Computed values

O vacancy in amorphous In-Ga-Sn-Zn oxide (In:Ga:Sn:Zn = 2:1:1:2), mean over sites, Fermi level at the conduction band minimum, against ½O2 | HSE06 (relaxed in HSE06) (remark: a learned potential made the glass; not checked against measurements) | energy of formation for charge state +2: 2.81 eV
CH$_{2}$ on Ru(0001) with 1.3 dmpd nm⁻² preadsorbed, 1.59 nm² cell, dmpd: 2,4-dimethylpentadienyl | RPBE//rev-vdW-DF2 (remark: the same calculation in rev-vdW-DF2 missed its lab check on clean surfaces) | formation energy relative to CH$_{4}$(g) and H$_{2}$(g): 0.98 eV
OOH on Rh(111) with 6.0 preadsorbed Cl atoms per nm², 1.01 nm² cell | optB88-vdW//rev-vdW-DF2 (remark: the same calculation in rev-vdW-DF2 missed its lab check on clean surfaces; an adsorbed state may be short-lived) | formation energy relative to H$_{2}$O(g) and H$_{2}$(g): 3.32 eV
Cl interstitial in amorphous Ga-Zn-O (Ga:Zn = 2:1), at a site where it rests at charge -1 as a chloride ion, with Cl bonded to Zn at 2.25 Å, Ga at 2.55 Å, Fermi level at the conduction band minimum, against ½Cl2 | HISS (remark: a learned potential made the glass; not checked against measurements; one site in one model; includes a lasting rearrangement of the glass) | energy of formation for charge state -1: -1.73 eV
Si vacancy near the interface of HfO$_{2}$/SiO$_{2}$ on (001)-oriented Si, 1.7 Å into the Si from interface 1, the upper (001) face of Si against SiO2, at a site bonded to 4 Si, Fermi level at the VBM of Si, against Si | r2SCAN (remark: one site in one model; a nearby site is lower; a lower state of another sort isn't counted; the defect moves or rebonds away from this site; includes a wider rearrangement of the stack; not checked against measurements) | formation energy for a defect charge of +1: 3.35 eV
adsorbed SiHI$_{2}$ on the Si-terminated CoSi$_{2}$(111) slab with a preadsorbed iPr-amd coverage of 1.3 nm⁻², 1.49 nm² cell, iPr-amd: N,N'-diisopropylacetamidinate | r²SCAN+rVV10//rev-vdW-DF2 (remark: the same calculation in rev-vdW-DF2 missed its lab check on clean surfaces) | formation energy relative to HI(g), SiH$_{4}$(g) and H$_{2}$(g): -2.51 eV
substitutional C on the Si site near the SiO$_{2}$/4H-SiC(11$\bar{2}$0) interface, 0.9 Å into the 4H-SiC from interface 1, at a site bonded to 3 C + 1 O, Fermi level at the VBM of 4H-SiC, against graphite and Si | r2SCAN (remark: one site in one model; not checked against measurements) | formation energy for a defect charge of +1: 4.79 eV | formation energy for a defect charge of 0: 4.29 eV | formation energy for a defect charge of -1: 6.78 eV | formation energy for a defect charge of -2: 9.81 eV
interstitial H near the interface of ZrO2/SiO2 on Si(001), 1.0 Å into the amorphous ZrO2 from interface 3, the second interface of SiO2 with ZrO2, bonded to 1 O at charge +1, bonded to 2 Zr at charge -1, Fermi level at the VBM of Si, against H2 molecules | r2SCAN (remark: one site in one model; not converged with the cell's size; its depth differs with its charge; not checked against measurements) | formation energy for a defect charge of -1: 0.48 eV